Calculated properties

Crystal, Symmetry, System, Functional, Remark, Result, observed
RuNi₂Si₆(101̄0) surface, P3̄m1, 6.7 Å thick film, DFT-PBEsol, -, WF 4.85 eV, -
α-PbO2-type GeO2, Pbcn, "(001) surface, 9.6 Å film", SCAN, -, valence band maximum below the vacuum level 7.99 eV, -
Sc₂In(101̄0) surface, P6₃/mmc, 13.0 Å thick film, DFT-PBEsol, -, ⟨dNN⟩ 2.929 Å; geometric slab thickness excluding atomic radii 11.51 Å; minimum nearest-neighbour distance 2.817 Å, -
anti-CdI2-type silver subfluoride, -, "H_F center, doped with 11.1% hydrogen", DFT-r2SCAN, -, density of states N(E) averaged over approximately EF ± 0.4 eV 0.111 states/eV per atom, -
TiBrCl, P4/nmm, -, DFT (LDA), -, volume 20.5 Å³/atom, -
LuAlGa2O6, Cm, -, DFT-PBEsol, -, average distance from Ga to its 4 nearest neighbors 1.869 Å; average distance from Lu to its 4 nearest neighbors 2.184 Å, -
Sn2Se3S, -, "Ga substituting for Sn (next to 6 Se) in a sheet, 1 in 12", DFT-PBEsol, doubtful: it includes the strain energy of another functional's geometry, substitutional energy 0.65 eV, -
CdI2-type hafnium diselenide, -, "ultrathin sheet, 3-layer stack", PBE+D3(BJ), -, cleavage energy Ecl 0.47 J m-2, -
aluminum oxide(112̄0) surface, R3̄, 9.6 Å thick film, DFT-PBE, doubtful: it includes the strain energy of another functional's geometry, E_surf 1.71 J m-2, Al2O3 (phase not stated): mean surface energy = 0.905 J/m² (face)
MnFePtGa, F-43m, -, MACE-MPA-0 (machine-learned potential), -, Hill shear modulus 54.78 GPa; Young's modulus (Voigt–Reuss–Hill average) 148.0 GPa; stiffness matrix element C11 191.3 GPa; stiffness matrix element C12 152.4 GPa; stiffness matrix element C44 106.2 GPa; νH 0.351, -
2H-silicon carbide(101̄0) surface, P6₃mc, 10.7 Å film with H-terminated surfaces, DFT-PBEsol, -, EA 2.36 eV, -
tetragonal zirconium dioxide(100) surface, -, 5.4 Å thick film, DFT-PBEsol, -, ⟨dNN⟩ 2.065 Å; geometric slab thickness excluding atomic radii 3.808 Å; minimum nearest-neighbour distance 2.041 Å, -
anti-K2NiF4-type Ca₄As₂O, -, "Sn_As center, doped with 10% tin", DFT-PBEsol, "doubtful: the moment doesn't fit the electron count, so bands are partly filled on this k-mesh", M_tot per cell 0.775 μ_B; highest spin magnetic moment among all atomic sites 0.174 μ_B, -
CoPt2Ni, Pmmm, "(110) surface, 4.3 Å film", DFT-PBEsol, -, WF 5.41 eV, -
SiGe, P6₃mc, "Sb_Ge center (site 1 of 2), 1/16 substitution", MACE-MPA-0 (machine-learned potential), -, substitutional energy 0.56 eV, -
CaBe₂Ge₂, Cmme, "Ga_Ge center (5-fold site), 1/12 substitution", PBE+D3(BJ), -, density of states N(E) averaged over approximately EF ± 0.4 eV 0.170 states/eV per atom, -
diamond-cubic Ge, Fd-3m, -, DFT-r2SCAN, -, aggregate compressional wave velocity VP 5.239 km/s; polycrystalline transverse sound velocity 3.223 km/s; elastic Debye temperature θD 372.7 K, "longitudinal speed of sound = 5.4 km/s (low frequency), transverse speed of sound = 3.26 km/s, Debye temperature = 378 K (diamond, 0 K)"
Mg₃La₃TlGa₂, P6̄, -, DFT-PBE, -, volume 26.9 Å³/atom, -
GeSnO₄, Cmmm, "vanadium substituting for Ge, 1/4 substitution", DFT-r2SCAN, -, substitutional energy -2.62 eV, -
zinc-blende ZnS, F-43m, "(110) surface, 5.7 Å film", r²SCAN+rVV10, doubtful: it includes the strain energy of another functional's geometry, E_surf 0.71 J m-2, -
low cristobalite (silica), -, "Sb_Si center, 1/8 substitution", PBEsol+D3, -, calculated width of the largest electronic gap close to EF 3.221 eV; calculated E_LUMO − E_HOMO 0.598 eV, "undoped SiO2 (amorphous, fused silica): band gap = 9.0 eV (298 K)"
Ti2N2O, Cmc21, "(010) surface, 6.1 Å film", DFT-PBE, -, E_surf 1.31 J m-2, -
LiAuSn2, P-3m1, "Cd substituting for Li, 1 in 9", DFT-r2SCAN, -, density of states N(E) averaged over approximately EF ± 0.4 eV 0.325 states/eV per atom, -
InAl₂P₂As(100) surface, Imm2, 6.0 Å thick film, DFT-PBEsol, -, EA 4.98 eV, -
γ-CuTi-type TiAg(110) surface, -, 8.1 Å thick film, DFT-r2SCAN, doubtful: it includes the strain energy of another functional's geometry, E_surf 1.80 J m-2, -
Cr, Im-3m, "Ti substituting for Cr, 1 in 32", PET-OMat-S (machine-learned potential), -, substitutional energy 0.00 eV, -
PbHfS₃(010) surface, Pnma, 3.8 Å thick film, DFT-PBEsol, doubtful: it includes the strain energy of another functional's geometry, E_surf 0.42 J m-2, -
hafnium titanate(100) surface, I4̄m2, 3.9 Å thick film, HSE03, -, valence band maximum below the vacuum level 8.11 eV, -
nickel monoaluminide, P2₁3, -, DFT-PBE, -, density of states N(E) averaged over approximately EF ± 0.2 eV 0.308 states/eV per atom, -
Be2AlNi3, P-3m1, -, DFT-PBEsol, -, volume 9.9 Å³/atom, -
ZrBeSi, P63/mmc, "(11-20) surface, 3.7 Å film", DFT-PBE, -, E_surf 2.21 J m-2, -
B1 magnesium oxide(001) surface, -, 12.6 Å thick film, SCAN, -, EA 1.24 eV, MgO (Fm-3m): electron affinity = 1 eV